First-principles data

Within harmonic transition-state theory on r2SCAN+rVV10//rev-vdW-DF2, the splitting of surface-bound PF into adsorbed fluorine and phosphorus atoms on Si-terminated NiSi2(111) (remark: the same calculation in rev-vdW-DF2 missed its lab check on barriers) is found to have a log10 of the forward rate constant in s⁻¹ (200 °C) of 7.4, a log10 of the forward rate constant in s⁻¹ (300 °C) of 8.4, a log10 of the forward rate constant in s⁻¹ (400 °C) of 9.1 and a log10 of the backward rate constant in s⁻¹ (300 °C, per site at unit coverages) of -8.3.
Within r2SCAN, an H atom (neighbours In at 2.45 Å (which has 4 O); nearest O at 2.40 and 2.61 Å; H at 0.766 Å) at an O vacancy holding two H (charge +1; as H2; the missing O was bonded to 2 In, 1 Ga and 1 Zn; nearest metals Ga at 2.0 Å, Zn at 2.6 Å, In at 2.8 Å, In at 3.1 Å and In at 3.6 Å) in a-InGaZnO (In:Ga:Zn = 3:2:1) (remark: not checked against measurements; a learned potential made the glass; it may ionize in a larger cell; this form is never the stable one in HSE06) is found to have an isotropic ¹H hyperfine coupling of 134 MHz, a principal ¹H hyperfine value (smallest in size) of 132 MHz, a principal ¹H hyperfine value (middle in size) of 133 MHz and a principal ¹H hyperfine value (largest in size) of 137 MHz.
gaseous HfHCl⁻ (doublet, anion of: chlorohydridohafnium) was studied in ωB97X-D3(BJ), where its Hf-H distance equals 1.958 Å, its Hf-Cl distance equals 2.433 Å and its Cl-Hf-H angle equals 176 degrees.
Within r2SCAN+rVV10, single Bi atom on suspended single-layer 1H-WS2 with one V_S in the top face (remark: this method missed its lab check) is found to have a binding energy (at its deepest site, against the free atom, positive if bound) of 2.62 eV, an energy relative to the free atom (at the transition state for passing through) of 6.85 eV, an energy relative to bulk Bi (at its deepest site) of -0.07 eV, an energy relative to bulk Bi (at the transition state for passing through) of 9.40 eV, an energy relative to an adatom on the pristine sheet (at its deepest site) of -2.34 eV and an energy relative to an adatom on the pristine sheet (at the transition state for passing through) of 7.13 eV.